DFT results

r2SCAN+rVV10 predicts that a gain peak (mostly the antisymmetric C-H stretch of CH3 bonded to N; the lower in wavenumber of 2 such) in the infrared difference spectrum (after less before, reacting groups only, field normal to the surface, 20 cm-1 line width) of the step Zr-O-H* + Hf(NMe2)4 → Zr-O-Hf(NMe2)3* + HNMe2 (earlier: ZrCl4 binds at O-H and loses Cl as HCl, then H2O replaces the grafted group's Cl with OH, releasing HCl (three times)) on hydroxylated α-cristobalite SiO$_{2}$(101) (single silanols, 4.9 OH/nm²) (in-plane cell area of 1.6 nm²) (remark: such values missed their lab check in r2SCAN+rVV10; the product may have lower forms) has a ν̃_harm of 2977 cm-1.